When the (112̄0) surface plane of BaCuIrNi (space group R3m) (thickness t = 8.4 Å) is calculated with HISS, the density of electronic states g(E) within roughly 0.2 eV on either side of the Fermi level is 0.318 states/eV per atom.

When the (001) surface plane of BCrZr (space group P4/nmm) (thickness t = 6.7 Å) is calculated with rev-vdW-DF2, the density of electronic states g(E) within roughly 0.2 eV on either side of the Fermi level is 0.913 states/eV per atom.

We ran HSE06 on the (001) surface of Ti4MoC4 (space group I4/m) (8.6 Å film) and found that its density of electronic states g(E) within roughly 0.2 eV on either side of the Fermi level is 0.187 states/eV per atom.

We ran r²SCAN+D3(BJ) on a two-dimensional (2D) nanosheet of Nb₃Se₂ (space group I4/mmm) (2L) and found that its density of electronic states g(E) within roughly 0.2 eV on either side of the Fermi level is 0.355 states/eV per atom.

We ran BEEF-vdW on the (110) surface of Sc2RuNi (space group P4/mmm) (6.7 Å film) and found that its density of electronic states g(E) within roughly 0.2 eV on either side of the Fermi level is 0.900 states/eV per atom.

When the (112̄0) surface plane of CaIn₂LaRh₄ (space group P6̄m2) (thickness t = 9.1 Å) is calculated with PBEsol, the density of electronic states g(E) within roughly 0.2 eV on either side of the Fermi level is 0.850 states/eV per atom.

We ran r2SCAN on the (101̄0) surface plane of CuIn₃La₃Pt₂ (space group P6̄2m) (thickness t = 6.7 Å) (remark: doubtful) and found that its density of electronic states g(E) within roughly 0.2 eV on either side of the Fermi level is 0.634 states/eV per atom.

When the (001) surface plane of IrRu (space group Pmma) (thickness t = 18.8 Å) is calculated with PBEsol (remark: doubtful), the density of electronic states g(E) within roughly 0.2 eV on either side of the Fermi level is 1.069 states/eV per atom.

We ran r2SCAN on a sheet of V2CrS6 (space group C2/m) (2 layers) (remark: doubtful: the cells may differ in a second way, such as a distortion that only some of them made, so their differences needn't come from the stated change) and found that its density of electronic states g(E) within roughly 0.2 eV on either side of the Fermi level is 0.230 states/eV per atom, its spin polarisation near the Fermi level is 76.07 % and its largest single-site spin moment (m_max) is 2.549 Bohr magnetons.

When the (110) surface plane of MoNi₂Zn (space group P4/mmm) (thickness t = 5.6 Å) is calculated with HSE06 (remark: doubtful), the density of electronic states g(E) within roughly 0.2 eV on either side of the Fermi level is 0.655 states/eV per atom.

We ran r2SCAN on a (100)-oriented film of CoSn₂ (cobalt distannide) (~13 Å thick) and found that its density of electronic states g(E) within roughly 0.2 eV on either side of the Fermi level is 0.635 states/eV per atom.

We ran HISS on the (112̄0) surface plane of CoCu₂Ni (space group R3m) (thickness t = 5.0 Å) and found that its density of electronic states g(E) within roughly 0.2 eV on either side of the Fermi level is 0.293 states/eV per atom, its spin polarisation near the Fermi level is 20.21 % and its largest single-site spin moment (m_max) is 1.972 Bohr magnetons.

We ran rVV10 on the (101) surface plane of Ga₈Sn (space group I4/mmm) (thickness t = 8.0 Å) (remark: doubtful) and found that its density of electronic states g(E) within roughly 0.2 eV on either side of the Fermi level is 0.447 states/eV per atom.

We ran HSE03 on the (010) surface plane of Ge₂PtRh (space group Pmn2₁) (thickness t = 11.1 Å) and found that its density of electronic states g(E) within roughly 0.2 eV on either side of the Fermi level is 0.467 states/eV per atom.

We ran vdW-DF3-opt1 on the (001) surface plane of MoNi₂ (space group I4/mmm) (thickness t = 5.4 Å) and found that its density of electronic states g(E) within roughly 0.2 eV on either side of the Fermi level is 0.999 states/eV per atom.

We ran HISS on CoGaMnRu (space group F4̄3m) and found that its density of electronic states g(E) within roughly 0.2 eV on either side of the Fermi level is 0.497 states/eV per atom, its spin polarisation near the Fermi level is -14.11 % and its largest single-site spin moment (m_max) is 3.983 Bohr magnetons.

We ran WC on Ba3Ga2Ge2 (space group Immm) and found that its density of electronic states g(E) within roughly 0.2 eV on either side of the Fermi level is 0.364 states/eV per atom.

When the (101̄0) surface plane of OPb₂Ti₆ (space group P3̄m1) (thickness t = 5.1 Å) is calculated with r²SCAN+rVV10, the density of electronic states g(E) within roughly 0.2 eV on either side of the Fermi level is 1.200 states/eV per atom.

When the (110) surface plane of AlMo₂Ti₃ (space group P4/mmm) (thickness t = 9.1 Å) is calculated with LDA, the density of electronic states g(E) within roughly 0.2 eV on either side of the Fermi level is 1.195 states/eV per atom.

We ran r²SCAN+SOC on the (001) surface plane of Ag₃Sn₄ (space group C2/m) (thickness t = 16.6 Å) (remark: doubtful) and found that its density of electronic states g(E) within roughly 0.2 eV on either side of the Fermi level is 0.378 states/eV per atom.

We ran r2SCAN on the (101̄0) surface plane of MgRh₃Y₂ (space group P3̄m1) (thickness t = 12.1 Å) (remark: doubtful) and found that its density of electronic states g(E) within roughly 0.2 eV on either side of the Fermi level is 0.357 states/eV per atom.

When the (111) surface plane of body-centered cubic vanadium metal (thickness t = 12.0 Å) is calculated with HSE12, the density of electronic states g(E) within roughly 0.2 eV on either side of the Fermi level is 0.905 states/eV per atom.

We ran MS-B86bl on the (010) surface plane of AsRhZr (space group Pnma) (thickness t = 7.8 Å) and found that its density of electronic states g(E) within roughly 0.2 eV on either side of the Fermi level is 0.552 states/eV per atom.

When the (001) surface of Zr6N2O (space group Pnnm) (4.9 Å film) is calculated with HSE06, the density of electronic states g(E) within roughly 0.2 eV on either side of the Fermi level is 0.428 states/eV per atom.